{"compound": "ilmenite LiNbO3", "system": "neutral Nb vacancy, supercell size: 40 atoms", "method": "DFT (PBEsol)", "net spin magnetic moment per cell [Bohr magnetons]": 5, "maximum atom-resolved spin moment [Bohr magnetons]": 0.758}
{"compound": "α-BiFeO3", "system": "Mn on the Fe site, 1 in every 6 substituted", "method": "vdW-DF-cx", "net spin magnetic moment per cell [Bohr magnetons]": 1, "maximum atom-resolved spin moment [Bohr magnetons]": 3.748}
{"compound": "willemite-II Si3N4", "space_group": "I-43d, no. 220", "system": "neutral Si vacancy, supercell size: 28 atoms", "method": "DFT (PBEsol)", "net spin magnetic moment per cell [Bohr magnetons]": 4, "maximum atom-resolved spin moment [Bohr magnetons]": 0.436}
{"compound": "α-CsCl", "space_group": "Pm-3m, no. 221", "system": "neutral F interstitial, supercell size: 32 atoms", "method": "r2SCAN meta-GGA", "net spin magnetic moment per cell [Bohr magnetons]": 1, "maximum atom-resolved spin moment [Bohr magnetons]": 0.408}